With PET-OMat-S+D3(BJ) (machine-learned potential), we obtain for InSbS<sub>3</sub> (space group Cmc2<sub>1</sub>, No. 36) a min. optical phonon freq. at Γ (imag. as negative) of 34.80 1/cm.

With DFT (PBEsol), we obtain for Cu3Au-type Pd<sub>3</sub>Sn a min. optical phonon freq. at Γ (imag. as negative) of 111.2 1/cm.

Calculations on WMo3 (space group Cmmm) with PET-MAD-S 1.6 (machine-learned potential) yield a min. optical phonon freq. at Γ (imag. as negative) of 91.86 1/cm.

With HSE06 hybrid DFT, we obtain for Ba<sub>2</sub>ScTaO<sub>6</sub> (space group I4/mmm, No. 139) (lattice fixed to that of Ba<sub>2</sub>YTaO<sub>6</sub>) a min. optical phonon freq. at Γ (imag. as negative) of 64.78 1/cm.

Calculations on SrZnO<sub>2</sub> (space group Pnma, No. 62) (under 8 GPa) with r2SCAN meta-GGA yield a min. optical phonon freq. at Γ (imag. as negative) of 35.54 1/cm.

With MACE-MPA-0 (machine-learned potential), we obtain for CuIn<sub>3</sub>P<sub>2</sub>Se<sub>2</sub> (space group P-4m2, No. 115) a min. optical phonon freq. at Γ (imag. as negative) of 48.08 1/cm.

With r2SCAN meta-GGA, we obtain for In<sub>4</sub>BiSb<sub>3</sub> (space group P-43m, No. 215) (uniaxial ε_[001] = +2.4%, ε<sub>⊥</sub> = 0) a min. optical phonon freq. at Γ (imag. as negative) of 35.65 1/cm.

Calculations on HfPdCuIn (space group F-43m) with DFT (PBEsol) yield a min. optical phonon freq. at Γ (imag. as negative) of 114.5 1/cm, a λ<sub>ep</sub> of 0.347 and a mean free path l<sub>e</sub> of conduction electrons at 300 K of 6.525 nm.

Calculations on MgGa<sub>2</sub>S<sub>3</sub>Se (space group P1, No. 1) with DFT (PBEsol) yield a min. optical phonon freq. at Γ (imag. as negative) of 92.89 1/cm, a mean electronic dielectric constant ε<sub>∞</sub> of 5.788 and an isotropically averaged refractive index n(λ → ∞) of 2.406.

Calculations on LiGaSeS (space group I212121) (-0.75% biaxial strain in the (001) plane) with HSEsol yield a min. optical phonon freq. at Γ (imag. as negative) of 88.16 1/cm.

With DFT (PBEsol), we obtain for Sr<sub>2</sub>Ni<sub>2</sub>OSe<sub>2</sub>F<sub>2</sub> (space group I4/mmm, No. 139) (under 12 GPa) a min. optical phonon freq. at Γ (imag. as negative) of 102.3 1/cm.

Calculations on rutile GeO<sub>2</sub> with DFT (PBEsol) yield a min. optical phonon freq. at Γ (imag. as negative) of 147.6 1/cm.

With PET-OMAD-S (machine-learned potential), we obtain for ZrTi2Al4 (space group I4/mmm) a min. optical phonon freq. at Γ (imag. as negative) of 133.5 1/cm.

Calculations on Cu<sub>10</sub>InSn (space group C2/m, No. 12) (biaxially strained by -2.4% in the (010) plane, cell otherwise fixed) with PET-MAD-S 1.6 (machine-learned potential) yield a min. optical phonon freq. at Γ (imag. as negative) of 57.48 1/cm.

Calculations on YRhH<sub>6</sub> (space group R-3m, No. 166) with PET-OMAD-S (machine-learned potential) yield a min. optical phonon freq. at Γ (imag. as negative) of 29.23 1/cm.

Calculations on La<sub>2</sub>Mn<sub>2</sub>O<sub>3</sub>Te<sub>2</sub> (space group I4/mmm, No. 139) (biaxially strained by -2.4% in the (100) plane, cell otherwise fixed) with r2SCAN meta-GGA yield a min. optical phonon freq. at Γ (imag. as negative) of 68.56 1/cm.

With HISS, we obtain for VCoGa<sub>2</sub> (space group P4/mmm, No. 123) a min. optical phonon freq. at Γ (imag. as negative) of 164.2 1/cm.

Calculations on CaF2 (space group Fm-3m) with DFT (PBEsol) yield a min. optical phonon freq. at Γ (imag. as negative) of 248.9 1/cm, an isotropic average of the lattice thermal conductivity tensor at 300 K of 8.782 W m-1 K-1 and a Tr(κ<sub>L</sub>)/3 at 300 K with zero isotopic mass variance of 8.821 W m-1 K-1. When it is measured, the thermal conductivity is 9.7 W/(m K) (Kodak Irtran 3).

Calculations on ordered InGa<sub>0.5</sub>Al<sub>0.5</sub>Sb<sub>0.5</sub>As<sub>2.5</sub> (space group Cm, No. 8) (uniaxial ε_[001] = +4.5%, ε<sub>⊥</sub> = 0) with DFT (PBEsol) yield a min. optical phonon freq. at Γ (imag. as negative) of 40.69 1/cm.

Calculations on Ga<sub>2</sub>SiS (space group I-42d, No. 122) (+1% [100] uniaxial strain) with r2SCAN meta-GGA yield a min. optical phonon freq. at Γ (imag. as negative) of 84.40 1/cm, a mean electronic dielectric constant ε<sub>∞</sub> of 10.23 and an isotropically averaged refractive index n(λ → ∞) of 3.199.

With DFT (PBEsol), we obtain for SnCSi (space group P3m1) a min. optical phonon freq. at Γ (imag. as negative) of 49.37 1/cm.

Calculations on Pd<sub>6</sub>CuAu<sub>2</sub>Zn<sub>3</sub> (space group Cmmm, No. 65) (under 5 GPa) with r2SCAN meta-GGA yield a min. optical phonon freq. at Γ (imag. as negative) of 76.15 1/cm.

With HSE06+D3(BJ), we obtain for In3Ga5Se5S3 (space group P3m1) (-0.75% biaxial strain in the (0001) plane) a min. optical phonon freq. at Γ (imag. as negative) of 15.44 1/cm.

Calculations on Ga<sub>5</sub>N<sub>4</sub>P (space group Imm2, No. 44) with PET-OMAD-S (machine-learned potential) yield a min. optical phonon freq. at Γ (imag. as negative) of 104.4 1/cm.

Calculations on AgHg<sub>2</sub>InS<sub>4</sub> (space group I-42m, No. 121) (+1% [001] uniaxial strain) with DFT (PBEsol) yield a min. optical phonon freq. at Γ (imag. as negative) of 30.32 1/cm.

Calculations on V2CuS4 (space group Imm2) (at 20 GPa) with DFT (PBEsol) yield a min. optical phonon freq. at Γ (imag. as negative) of 67.71 1/cm.

Calculations on Ra<sub>2</sub>AuInO<sub>4</sub> (space group P4/mmm, No. 123) with PET-MAD-S 1.6 (machine-learned potential) yield a min. optical phonon freq. at Γ (imag. as negative) of 50.13 1/cm.

Calculations on Al<sub>6</sub>BP<sub>7</sub> (space group R3m, No. 160) with DFT (PBEsol) yield a min. optical phonon freq. at Γ (imag. as negative) of 55.67 1/cm, an isotropic average of the lattice thermal conductivity tensor at 300 K of 17.53 W m-1 K-1, a phonon thermal conductivity κ<sub>ph</sub> in the plane normal to c at 300 K of 17.14 W m-1 K-1, a lattice thermal conductivity parallel to c (300 K) of 18.31 W m-1 K-1 and a Tr(κ<sub>L</sub>)/3 at 300 K with zero isotopic mass variance of 17.54 W m-1 K-1.

With MACE-MPA-0+D3(BJ) (machine-learned potential), we obtain for GaCl<sub>2</sub>I (space group P-1, No. 2) (under 2 GPa) a min. optical phonon freq. at Γ (imag. as negative) of 41.48 1/cm.

With PBEsol0, we obtain for InMnGaF6 (space group P312) (-1.5% biaxial strain in the (0001) plane) a min. optical phonon freq. at Γ (imag. as negative) of 52.85 1/cm.

Calculations on cubic V<sub>3</sub>Si (uniaxial ε_[111] = +1.6%, ε<sub>⊥</sub> = 0) with DFT (PBEsol) yield a min. optical phonon freq. at Γ (imag. as negative) of 120.4 1/cm.

With DFT (PBEsol), we obtain for Ta2Nb2Ru (space group I4/mmm) a min. optical phonon freq. at Γ (imag. as negative) of 87.29 1/cm, a basal-plane resistivity due to electron-phonon scattering at 300 K of 8.625 μΩ cm, an e-ph resistivity at 300 K (I ∥ c) of 21.28 μΩ cm, a λ<sub>ep</sub> of 0.337 and a mean free path l<sub>e</sub> of conduction electrons at 300 K of 10.10 nm.